## Ag (Fm-3m)
r²SCAN+rVV10 results
average DOS within approximately ±0.2 eV of the Fermi level: 0.259 states/eV per atom
average Fermi velocity: 14.65 10⁵ m/s

## TiVMoCo (110) surface (P4mm), d_slab = 6.4 Å
DFT (PBEsol) results
average DOS within approximately ±0.2 eV of the Fermi level: 1.329 states/eV per atom

## SrMg2PtIn (100) surface (I4mm), d_slab = 13.1 Å
DFT-LDA results
average DOS within approximately ±0.2 eV of the Fermi level: 0.548 states/eV per atom

## Zr8Bi (I4/mmm)
r²SCAN+SOC results
average DOS within approximately ±0.2 eV of the Fermi level: 1.072 states/eV per atom

## Pt5In (100) surface (C2/m), d_slab = 9.2 Å
DFT (r2SCAN) results
average DOS within approximately ±0.2 eV of the Fermi level: 1.069 states/eV per atom

## TiAgIn (001) surface (C2/m), d_slab = 9.6 Å
BEEF-vdW results
remark: doubtful: a label or description may not fit the structure that was computed
average DOS within approximately ±0.2 eV of the Fermi level: 0.702 states/eV per atom
spin polarization around the Fermi energy: 8.17 %
maximum local spin moment: 1.143 μB

## Ni2SnSb, (010) film, about 10 Å thick, orientation given in the ordered crystal's axes, with gold in place of the outermost tin
DFT (PBEsol) results
average DOS within approximately ±0.2 eV of the Fermi level: 0.610 states/eV per atom

## NbNiGe (100) surface (Pnma), d_slab = 12.5 Å
DFT-LDA results
average DOS within approximately ±0.2 eV of the Fermi level: 0.878 states/eV per atom